Task: estimate the r2SCAN result for a neutral Sn interstitial in Mg4GaSn3 [P4/mmm] (32-atom cell) (remark: doubtful).
Answer: DOS near EF (about ±0.4 eV) 0.406 states/eV per atom

Task: estimate the PBEsol result for an Al substitutional on Zn in cubic RuRhZnSn [F4̄3m] (1 in 8).
Answer: substitution energy -1.2 eV

Task: estimate the TM result for a Cu substitutional on Ru in cubic Ta₂CrRu [Fm3̄m] (1 in 8) (remark: doubtful: it includes the strain energy of another functional's geometry).
Answer: substitution energy 1.5 eV

Task: estimate the vdW-DF-cx result for the (110) surface of TiVRuSn [F-43m] (4.4 Å film).
Answer: net magnetic moment μ 0.7 μB per atom

Q: What does optB88-vdW give for the tetragonal NbRu₅Si₄ (110) surface [P4/mmm] (4.1 Å film)?
A: The DOS near EF (about ±0.2 eV) is 0.808 states/eV per atom.

Task: estimate the HSE06 result for a Sn substitutional on Ge in orthorhombic Sc₅Ge₂Te₂ [Cmce] (1 in 8).
Answer: substitution energy 0.7 eV

Q: What does r2SCAN give for a neutral Ge vacancy in orthorhombic SnGe₂SiO₈ [Cmmm] (24-atom cell)?
A: The total spin moment ms of the cell is 4 μB and the largest local magnetic moment (spin contribution) is 0.581 μB.

Task: estimate the HISS result for the monoclinic Bi₂SO₆ (001) surface [C2/c] (3.9 Å film) (remark: doubtful: it includes the strain energy of another functional's geometry).
Answer: surface energy 0.3 J/m2

Task: estimate the optB88-vdW result for a neutral S-on-W antisite (site 1 of 2) in TaW2MoS8 [P1] (24-atom cell, from the pure elements) (remark: doubtful: it includes the strain energy of another functional's geometry).
Answer: E_form 4.5 eV

Task: estimate the HSE06 result for the (11-20) surface of CaZnSbH [R3m] (4.3 Å film).
Answer: electron affinity (EA) 2.5 eV

Q: What does r²SCAN+D3(BJ) give for the monoclinic KNaZnSe₂ (001) surface [C2/c] (5.4 Å film)?
A: The surface energy is 0.4 J/m2.

Q: What does r²SCAN+rVV10 give for a Zn substitutional on In in chalcopyrite silver indium telluride (1 in 8) (remark: doubtful)?
A: The substitution energy is 0.4 eV.

Task: estimate the MACE-MPA-0 (machine-learned potential) result for NbRu3Ge2 [P4/mmm].
Answer: volume 15 Å³/atom

Task: estimate the HSE06 result for trigonal BaSr₃Si₈ [P3̄m1] (remark: doubtful: it includes the strain energy of another functional's geometry).
Answer: E_mix (ref. BaSi₂ and SrSi₂, both P3̄m1) 2.152 meV atom⁻¹

Q: What does r²SCAN+D3(BJ) give for a sheet of SiP [R-3m] (1 layer)?
A: The electron affinity (EA) is 4.1 eV.

Q: What does HSE06 give for the trigonal Co₂Pd₃Ni (112̄0) surface [P3m1] (5.3 Å film) (remark: doubtful: it includes the strain energy of another functional's geometry)?
A: The surface energy is 1.6 J/m2.

Q: What does PET-OMat-S (machine-learned potential) give for cubic Ta₃Ir [Pm3̄n]?
A: The ν_VRH is 0.306, the longitudinal wave speed cL in a polycrystal is 4.540 km/s, the isotropic aggregate VS is 2.400 km/s and the elastic Debye temperature θD is 309.1 K.

Task: estimate the HSE06 result for the tetragonal La₅InSe₄ (100) surface [I4/m] (9.7 Å film) (remark: doubtful: it includes the strain energy of another functional's geometry).
Answer: surface energy 0.8 J/m2

Task: estimate the r²SCAN+D3(BJ) result for a neutral As vacancy (next to 3 Al and 1 Ga) in monoclinic Al₄GaP₃As₂ [Cm] (30-atom cell).
Answer: total spin moment ms of the cell 1 μB and largest local magnetic moment (spin contribution) 0.165 μB

Task: estimate the rMS-RPBEl result for the orthorhombic BaSrCdPBi (110) surface [Cmc2₁] (13.3 Å film).
Answer: E_vac − E_VBM 2.5 eV

Task: estimate the PBEsol result for a neutral Ca vacancy in Ca2RhZn3 [R-3m] (24-atom cell).
Answer: DOS near EF (about ±0.4 eV) 0.520 states/eV per atom

Q: What does PBEsol give for the (001) surface of HfTi2V2N5 [I4/mmm] (10.6 Å film)?
A: The surface energy is 1.3 J/m2.

Task: estimate the rMS-RPBEl result for the (001) surface of Y5AuTe4 [I4/m] (6.1 Å film).
Answer: WF 3.1 eV

Q: What does r2SCAN give for the tetragonal AlZrTaO₆ (100) surface [P4₂nm] (7.0 Å film)?
A: The E_vac − E_VBM is 7.8 eV.

Q: What does LDA give for a Se substitutional on Sb (site 1 of 3) in monoclinic Ga₇P₂As₂Sb₃ [Cm] (1 in 9) (remark: doubtful: it includes the strain energy of another functional's geometry)?
A: The substitution energy is -0.4 eV.

Q: What does SevenNet-0 (machine-learned potential) give for tetragonal Lu₃ScNi₂Ga₂ [I4mm]?
A: The volume is 19 Å³/atom.

Task: estimate the r²SCAN+SOC result for Pd3AuSn [C2/c].
Answer: DOS near EF (about ±0.2 eV) 0.400 states/eV per atom

Task: estimate the PBEsol result for the hexagonal CaAuAs (112̄0) surface [P6̄m2] (19.5 Å film).
Answer: DOS near EF (about ±0.2 eV) 0.282 states/eV per atom

Q: What does WC give for a Cl substitutional on O (site 3 of 3) in hexagonal tricalcium silicate (Ca₃SiO₅) [P6₃mc] (1 in 20)?
A: The computed energy gap between occupied and unoccupied states is 0.894 eV.

Q: What does r2SCAN give for a neutral In-on-Ga antisite (site 4 of 4) in monoclinic In₃Ga₄AlSb₈ [Pm] (32-atom cell)?
A: The average outward displacement of the defect's nearest neighbors is 0.116 Å and the largest host-atom relaxation distance is 0.128 Å.

Task: estimate the HSE06 result for rhombohedral TlO₃Cl [R3m] (remark: doubtful: it relaxed to a cell whose proportions differ from the given one's by over 8%).
Answer: computed direct band gap 5.753 eV

Task: estimate the r2SCAN result for hexagonal Hf₄SbAs₂P [P6̄m2].
Answer: DOS near EF (about ±0.4 eV) 0.284 states/eV per atom